Task: estimate the DFT-HSE06 result for interstitial hydrogen near the 4H-SiC(0001)/Al2O3 interface (2.4 Å deep in amorphous Al2O3, counted from interface 2 (C face (000-1) of 4H-SiC), coordinated by 1 O at charge +1, by 2 Al at charge -1) (remark: one site in one model; the H stays a proton, with its electrons on the stack's own atoms).
Answer: net magnetic moment (spin only) in charge state 0 1 μB, minimum bond length at the H atom (H–O bond), charge state 0 0.989 Å, q_IAO(H), charge state 0 0.39 e and largest atomic Hirshfeld spin population, on Al, charge state 0 0.26 μB

Q: What does LAK ΔSCF on r2SCAN geometries give for an O atom (neighbours Zn at 1.95 Å (which has 3 O), Zn at 1.97 Å (4 O), Zn at 2.05 Å (4 O), Zn at 2.10 Å (4 O); 2.95 Å from the defect) at an O vacancy holding one H (charge +1; as H on metal; the missing O was bonded to 2 Ga and 1 Zn; nearest metals Ga at 1.9 Å, Ga at 2.0 Å, Zn at 2.6 Å, Zn at 3.0 Å and Zn at 3.4 Å) in amorphous gallium zinc oxide with an atomic Ga:Zn ratio of 1:5 (remark: not checked against measurements; a learned potential made the glass; without the cell's charged background, about 0.2 eV higher per unit of positive charge)?
A: The O 1s BE shift vs. mean O BE of the defect-free film is 0.26 eV.

Task: estimate the DFT-PBEsol result for the band of the symmetric Ir-O stretch of O bonded to three Ir (one mode per cell) at the reacting site after the step RuO4 → RuO3* + O* on bare Ir(111) surface (lateral cell size 1.0 nm²) (remark: such values missed their lab check in r2SCAN+rVV10; the product may have lower forms).
Answer: harm. freq. 533 cm⁻¹

Task: estimate the PBEsol on rescaled r2SCAN geometries result for a free-standing 0.6 nm diameter [110] nanowire of HfN [Fm-3m] (8 atoms per repeat, as Hf4N4).
Answer: DOS at E_F 0.198 states/(eV atom)

Q: What does PBEsol with a finer k-mesh on r2SCAN+rVV10 geometries give for a shorted FeCAP made of (001)-oriented Pca21 Hf0.5Zr0.5O2 and Mo(110) electrodes (8 cation planes thick, ordered alloy, bcc Mo strained to fit the film, abrupt single-domain model, polarization counted from cubic fluorite, with 1/2 O removed and 1/2 F added for each outermost cation at its top interface, at the top electrode) (remark: the same calculation in r2SCAN+rVV10 missed its lab check; includes any change in the interface's bonding)?
A: The change in electron barrier height on polarisation reversal (pointing away from the electrode minus towards it) is -0.14 eV.

Task: estimate the one-shot HSE06 on r2SCAN+rVV10 orbitals and geometries result for a substrate-free Hf0.5Zr0.5O2 film 6 cation layers thick, cut parallel to the (001) plane of the monoclinic P21/c crystal (Hf planes alternating with Zr planes, H2O coverage: 3 per 27 Å² cell on each face) (remark: not checked against measurements; some molecules are loosely bound and turn easily; sensitive to the arrangement of H; the k-mesh can miss a band edge).
Answer: depth of the valence band maximum below the higher of the two surface vacuum levels 7.93 eV, EA (higher-vacuum-level surface) 2.29 eV and electron affinity χ at the face with the lower vacuum level 1.14 eV

Q: What does ωB97M-V//ωB97X-D3(BJ) give for the gas-phase dissociation Ti(MeCp)H3⁻ → Ti(MeCp)H2 + H⁻ (remark: not checked against measurements)?
A: The energy change on dissociation at 0 K is 2.76 eV.

Task: estimate the r2SCAN on r2SCAN+rVV10 geometries result for a surface Zn atom (bonded to 3 O, and to Cl of the adsorbate; 1.4 Å below the adsorbate-free surface's top heavy atom) beside reacted Cl2 (split into Cl (on Zn) and Cl (on O and Zn)) on hydroxyl-covered wurtzite-type ZnO(0001) bearing 5.6 bridge-bonded OH groups per square nanometer (surface concentration Γ = 0.92 nm⁻²) (remark: the slab has an unscreened polarization field; other products may be lower).
Answer: Bader charge on Zn in the ground state 1.25 e and q_Bader(Zn) with the core hole (hole charge included) 1.81 e